Calculated properties

calcium atom replacing tungsten in a free-standing 2H-WS$_{2}$ monolayer
functional: HSE
remark: not checked against measurements
defect formation energy at q = 0 with bulk fcc Ca and bcc W reservoirs: 3.36 eV

a-InGaZnO (In:Ga:Zn = 1:1:2), Zn atom (bonded to 4 O; 3.07 Å from the defect) at interstitial H (charge +1; as a hydroxyl; nearest metals Zn at 2.4 Å, Zn at 2.6 Å, Zn at 2.8 Å, Ga at 2.9 Å and In at 3.0 Å)
functional: HSE06 on r2SCAN geometries
remark: such values missed their lab check; a learned potential made the glass; includes a lasting rearrangement of the glass
⁶⁷Zn quadrupole coupling C_Q (eQV_zz/h): 20.2 MHz

Al-doped, O-deficient tetragonal Hf$_{0.25}$Zr$_{0.75}$O$_{2}$ (P42/nmc) with Al on 6.25% of cation sites and compensating vacancies on 1.56% of O sites, stress-free, one quasi-random Zr23Hf7Al2O63 cell
functional: r²SCAN
remark: not checked against measurements
shortest axis of the pseudocubic unit cell: 5.069 Å
intermediate edge length of the pseudocubic cell: 5.070 Å
largest of the three pseudocubic cell lengths: 5.216 Å

oxygen vacancy near the a-La$_{2}$O$_{3}$/a-HfO$_{2}$ interface, 3.2 Å into the amorphous HfO2 from interface 2, at a site bonded to 3 Hf
functional: r²SCAN
remark: one site in one model; the glass itself may hold the carrier; the same calculation in HSE06 missed its lab check
0/-1 CTL referenced to the VBM of amorphous La$_{2}$O$_{3}$: 3.35 eV
-1/-2 CTL referenced to the VBM of amorphous La$_{2}$O$_{3}$: 3.62 eV

Ti$_{2}$N (dititanium nitride) (No. 136), vanadium interstitial migration
functional: r²SCAN
magnetic moment of V in the lowest-energy state: 0 μB
relaxation volume in the lowest-energy state: 10.5 Å^3
closest V-Ti contact in the lowest-energy structure: 1.95 Å
closest V-N contact in the lowest-energy structure: 2.18 Å

CH$_{3}$CH$_{2}$I* → C$_{2}$H$_{5}$* + I* on Ru(0001) precovered with 9.8 CO/nm², 1.02 nm² cell
functional: rev-vdW-DF2
remark: not checked against measurements
energy change of the surface reaction, each species adsorbed on its own: -0.73 eV

monoclinic hafnium oxide (No. 14), Y$_\text{Hf}$–Y$_\text{Hf}$ pair, charge -1, spin 1/2, about C1 symmetry, nucleus: Y with 7 O at 2.17 to 2.34 Å, part of the defect, 2.33 Å from the atom with the most spin
functional: r2SCAN on HSE06 geometries
remark: a lower, rearranged state exists; the isotropic part lacks core polarization
A$_{iso}$(⁸⁹Y): 4.08 MHz
axial component b of the ⁸⁹Y hyperfine tensor (where A∥ = a + 2b): 0.15 MHz

tetragonal SrTiO3 (I4/mcm), vanadium (V, which isn't a vacancy) on Ti's site, charge -1, spin 1, about C1 symmetry, nucleus: O with 1 Ti at 1.88 Å, 1 V at 1.99 Å and 3 Sr at 2.66 to 2.76 Å, 1.99 Å from the atom with the most spin, mean of 2 alike
functional: PBEsol on HSE06 geometries
remark: some of the distortion may be the host's own
isotropic hyperfine interaction with the oxygen-17 nucleus: 2.93 MHz
anisotropic part b of the ¹⁷O hyperfine interaction (A∥ = a$_{iso}$ + 2b): -0.74 MHz
¹⁷O C$_{Q}$: -0.98 MHz
∫(ρ↑ − ρ↓) dV over the atom's Voronoi cell: 0.003 electrons

RhSi (rhodium silicide) (No. 62), bound Ar–vacancy pair, with the vacancy on the Rh site,, Ar next to 3 Rh and 5 Si, host Si displaced off the lattice sites
functional: r²SCAN
remark: rough, from a coarse k-mesh
V$_{rel}$: 13.9 Å^3

a-InGaZnO (In:Ga:Zn = 3:2:1), Ga atom (with a share of the trapped electrons; neighbours O at 1.83, 1.89 and 1.91 Å; nearest metal Ga at 2.44 Å; 1.66 Å from the defect) at an O vacancy (charge 0; the missing O was bonded to 2 In and 2 Ga; nearest metals Ga at 1.7 Å, Ga at 1.8 Å, In at 2.0 Å, In at 2.4 Å and In at 3.5 Å)
functional: LAK on r2SCAN geometries
remark: such values missed their lab check; a learned potential made the glass; includes a lasting rearrangement of the glass
gallium-71 quadrupolar coupling C_Q: 21.3 MHz
η$_{Q}$: 0.28

clean W(110), band of the antisymmetric C-H stretch of CH3 bonded to C (the higher in wavenumber of 2 such; 2 modes per cell) at the reacting site after the step Ru(dmbd)(CO)3 → Ru(dmbd)(CO)2* + CO* (dmbd = 2,3-dimethylbutadiene), 1.1 nm² cell
functional: r2SCAN+rVV10
remark: not checked against measurements; the product may have lower forms
absolute IR intensity A per cell (E-field perpendicular to the surface): 0.9 km/mol

anatase TiO$_{2}$(001) with a terminal hydroxyl coverage of 4.7 OH/nm², reaction OH* + MeSO3H → O3SMe* + H2O (surface group's replacement), 1.28 nm² cell
functional: r2SCAN+rVV10
remark: the saddle covers only a later part of the step
d(H–O) at the TS (bond formed): 0.99 Å
d(Ti–O) at the TS (bond formed): 2.78 Å
R(O-H) in the transition-state geometry, bond broken: 1.69 Å
R(Ti-O) in the transition-state geometry, bond broken: 2.11 Å
lower limit of the transition-state imaginary frequency: 48 cm-1

α-cristobalite SiO$_{2}$(101) with a single-silanol density of 4.9 nm⁻², band of the O-H stretch of weakly hydrogen-bonded OH bonded to Si (the higher in wavenumber of 2 such; one mode per cell) at the reacting site before the step O-SiMe3* + AlMe2(OiPr) → O-AlMe(OiPr)* + SiMe4 (earlier: SiMe3(NMe2) binds at O-H and loses NMe2 as HNMe2), 1.6 nm² cell
functional: GGA-PBEsol
remark: not checked against measurements
absolute IR intensity A per cell (E-field perpendicular to the surface): 0.6 km/mol

clean monoclinic ZrO$_{2}$(-111) slab, C atom (in C3H7O; bonded to 3 H and C; one of 2 alike) of reacted Ti(OiPr)4 (split into C9H21O3Ti (on O and Zr) and C3H7O (on Zr)), coverage 0.56 per nm²
functional: HSE06 ΔSCF on r2SCAN+rVV10 geometries
remark: its lab check passed, but had no case like this; other products may be lower
C 1s binding energy (referenced to the vacuum level of the adsorbate-free surface, calibrated to one measured line): 289.44 eV

loss of PF$_{3}$ from adsorbed CoH(PF$_{3}$)$_{4}$, giving CoH(PF$_{3}$)$_{3}$* and PF$_{3}$*, on Si-terminated CoSi$_{2}$(111) already carrying 2.7 N(CH$_{3}$)$_{2}$ per nm², 1.49 nm² cell
functional: r2SCAN+rVV10//rev-vdW-DF2
remark: the same calculation in rev-vdW-DF2 missed its lab check on clean surfaces' barriers
activation energy from the adsorbed reactant: 1.70 eV
E$_{TS}$ − E(gas-phase reactant): 0.77 eV
transition-state destabilisation relative to the clean surface, both energies referenced to the gas (positive = less stable): -0.52 eV

wurtzite Al$_{0.67}$Sc$_{0.33}$N(0001) film sandwiched between two Pt(111) electrodes under short-circuit boundary conditions, 8 cation planes thick, ordered alloy with zigzag chains of the rarer cation, fcc Pt strained to fit the film, abrupt single-domain model, polarized from bottom to top, with one added H atom in the layer of cation plane 3 from the bottom, one per 55 Å², neutral cell, planes counted from the interface that the polarization points away from
functional: r2SCAN+rVV10
remark: not checked against measurements
local cation–anion polar displacement normal to the interface at cation plane 7: 0.54 Å
local cation–anion polar displacement normal to the interface at cation plane 8: 0.59 Å

germanium-I, S$_\text{Ge}$–V$_\text{Ge}$ pair, in its lowest form at each charge
functional: HSE
ΔE^f (q = -1, E$_{F}$ = E$_{v}$, hydrostatic, ΔV/V$_{0}$ = -1.5%): -126 meV
ΔE^f (q = -1, E$_{F}$ = E$_{v}$, hydrostatic, ΔV/V$_{0}$ = +1.5%): 104 meV
change in defect formation energy at -2% biaxial strain in the (001) plane, most favorable orientation, charge state -1, Fermi level at the VBM: -472 meV
change in defect formation energy at +2% biaxial strain in the (001) plane, most favorable orientation, charge state -1, Fermi level at the VBM: -108 meV
ΔE$_{form}$ (-1% strain, uniaxial stress ∥ [110], q = -1, E$_{F}$ at VBM, most stable orientation): -214 meV
ΔE$_{form}$ (+1% strain, uniaxial stress ∥ [110], q = -1, E$_{F}$ at VBM, most stable orientation): -44 meV

V_O + 2H defect close to the Si$_{4}$O$_{5}$N$_{2}$/Si(001) interface, 1.5 Å into the amorphous Si4O5N2 from interface 1
functional: r²SCAN
remark: one site in one model; not checked against measurements
binding energy (positive if bound) relative to 2 separate atoms of interstitial H 4.3 Å into the amorphous Si4O5N2 (Fermi level at the VBM of Si): 2.09 eV
binding energy (positive if bound) relative to 2 separate atoms of interstitial H 4.3 Å into the amorphous Si4O5N2 (Fermi level at mid-gap of Si): 2.67 eV
binding energy (positive if bound) relative to 2 separate atoms of interstitial H 4.3 Å into the amorphous Si4O5N2 (Fermi level at the CBM of Si): 1.91 eV

short-circuited CoAl/PbZr$_{0.5}$Ti$_{0.5}$O$_{3}$/CoAl (001) heterostructure with Co-terminated CoAl and with PbZr$_{0.5}$Ti$_{0.5}$O$_{3}$ in the tetragonal P4mm phase, 16 cation planes thick, ending in (Zr,Ti)O2 below and PbO above, ordered alloy, CsCl-type CoAl strained to fit the film, abrupt single-domain model, polarized toward the top interface
functional: r2SCAN+rVV10
remark: not checked against measurements
normal component of the zero-field polarisation for the structure at the film's mid-thickness: 77.6 μC/cm²
strain normal to the interface at the film's mid-thickness, taking bulk with the same in-plane lattice as zero: -0.5 %
average out-of-plane polar displacement of cations relative to anions in the bulk: 0.42 Å

wurtzite AlN (P63mc), Li on Al's site next to Zn on Al's site, charge -1, spin 1, about Cs symmetry
functional: PBEsol on HSE06 geometries
total net spin on aluminum atoms: 0.04 electrons
total net spin on lithium atoms: 0.06 electrons
total net spin on nitrogen atoms: 1.86 electrons
total net spin on zinc atoms: 0.04 electrons

amorphous In-Zn oxide (In:Zn = 1:1), In atom (bonded to 5 O; 3.71 Å from the defect) at an O vacancy (charge +2; the missing O was bonded to 1 In and 3 Zn; nearest metals In at 1.9 Å, Zn at 2.2 Å, Zn at 2.6 Å, Zn at 3.0 Å and Zn at 3.3 Å)
functional: HSE06 on r2SCAN geometries
remark: such values missed their lab check, which had only other elements; a learned potential made the glass; includes a lasting rearrangement of the glass
¹¹⁵In nuclear quadrupole coupling constant (C_Q): 149 MHz

(Ca, Ti)-codoped w-AlN with Ca on 16.7% and Ti on 16.7% of cation sites, (0001) film at 0% biaxial strain, one quasi-random Al32Ca8Ti8N48 cell, uniform polarization reversal through the layered hexagonal structure
functional: r²SCAN
remark: the same calculation in r2SCAN+rVV10 missed its lab check; real films switch at far lower fields
intrinsic coercive field from the maximum slope of the switching path, forward: 31.6 MV/cm
intrinsic switching field from the maximum slope of the energy path, backward: 29.9 MV/cm

gaseous C5Me5H, name: pentamethylcyclopentadiene
functional: binary-encounter-Bethe (BEB) theory on G0W0 levels//ωB97X-D3(BJ)
remark: not checked against measurements
total ionization cross section at an incident electron energy of 50 eV: 26.2 Å²
total ionization cross section at an incident electron energy of 70 eV: 27.5 Å²
total ionization cross section at an incident electron energy of 100 eV: 26.5 Å²
total ionization cross section at an incident electron energy of 200 eV: 20.7 Å²
total ionization cross section at an incident electron energy of 500 eV: 12.0 Å²
total ionization cross section at an incident electron energy of 1000 eV: 7.25 Å²

4-atom Ag cluster on the β-Si$_{3}$N$_{4}$(10-10) surface with NH$_{2}$ and NH groups at 4.5 and 4.5 per nm², respectively, lowest form found, unreacted with the surface
functional: r2SCAN+rVV10
remark: this method missed its lab check
island binding energy per atom with respect to well-separated adatoms (> 0 if bound): 1.25 eV
energy per metal atom referenced to the bulk phase of the metal: 1.20 eV
binding energy per atom relative to free atoms (positive = bound): 1.97 eV
energy required to break up into separate 2- and 2-atom clusters on the surface: 0.66 eV

interstitial H near the interface of Si$_{3}$N$_{4}$ with GaN of either polarity, 2.3 Å into the GaN from interface 1, the Ga face, (0001), of GaN against Si3N4, bonded to 1 N at charge +1, bonded to 2 Ga at charge -1
functional: HISS
remark: one site in one model; a metastable level in HSE06; the same calculation in HSE06 missed its lab check
(0/-1) charge transition level above the VBM of GaN: 2.29 eV

bare GaP (110) surface, reaction H2Se(g) → SeH* + H* (dissociative adsorption; SeH goes to the Ga atom and H to the P atom) at two bonded surface atoms (bare Ga and bare P), 1.25 nm² cell
functional: RPBE//r2SCAN+rVV10
remark: r2SCAN+rVV10 missed its lab check on barriers
energy barrier relative to the adsorbed reactants: 0.61 eV
E$_{TS}$ relative to the separated reactants: 0.28 eV
reverse barrier: 1.05 eV

HfZrO$_{4}$ (HZO) (No. 7), Ga$_\text{Hf}$–Ta$_\text{Hf}$ pair, polar orthorhombic phase, Hf and Zr in alternate (001) planes, charge -1, spin 1/2, about C1 symmetry, nucleus: Zr with 7 O at 2.03 to 2.29 Å, 3.44 Å from the atom with the most spin
functional: PBEsol on HSE06 geometries
remark: hardly checked against measurements for such a metal; the isotropic part is numerically unsure by about 3 MHz; the isotropic part lacks core polarization
isotropic ⁹¹Zr HFCC: -6.01 MHz

ZrSi$_{2}$ (zirconium disilicide) (No. 63), Sn interstitial migration, axes c < a < b
functional: r²SCAN
Bader charge of Sn in the lowest-energy configuration: -0.30 e
magnetic moment of Sn in the lowest-energy state: 0 μB
relaxation volume in the lowest-energy state: 24.4 Å^3
closest Sn-Si contact in the lowest-energy structure: 2.65 Å
closest Sn-Zr contact in the lowest-energy structure: 2.88 Å

reaction NiCp2(g) + 10 H2O2(g) → Ni(s) + 10 CO2(g) + 15 H2(g)
functional: r2SCAN+rVV10//rev-vdW-DF2
remark: this method missed its lab check, putting depositions too far uphill
E$_{elec}$(products) − E$_{elec}$(reactants): -27.12 eV
reaction free energy at 200 °C with each gas at 1 bar: -37.53 eV
reaction free energy at 300 °C with each gas at 1 bar: -39.12 eV
reaction free energy at 400 °C with each gas at 1 bar: -40.74 eV

a-InGaZnO (In:Ga:Zn = 1:3:2), Ga atom (bonded to 4 O at 1.83 to 1.85 Å) (the lower in coupling of 2 such), defect-free, quenched sample 8
functional: LAK on r2SCAN geometries
remark: such values missed their lab check; a learned potential made the glass
gallium-71 quadrupolar coupling C_Q: 11.3 MHz

Ag (silver) (No. 225), Cl interstitial migration, at the highest saddle for diffusion in three dimensions, Cl next to 4 Ag
functional: r²SCAN
minimum Cl-Ag distance: 2.36 Å
distance from Cl to the nearest ideal Ag lattice site: 1.70 Å
jump length of Cl: 1.77 Å

α-quartz germanium dioxide, K interstitial migration, path: the lowest for long-range travel along one line, charge +1
functional: GGA-PBEsol
remark: not checked against measurements
lowest eigenvalue of the saddle-point elastic dipole tensor relative to the orientation-averaged ground state (positive for lattice expansion): -5.6 eV
second-largest eigenvalue of the migration dipole tensor P$_{sad}$ − ⟨P$_{gs}$⟩, ground state averaged over its orientations, positive sign for dilation: 1.0 eV
largest principal value of the saddle-point elastic dipole tensor relative to the orientationally averaged ground-state dipole tensor (positive for lattice expansion): 5.6 eV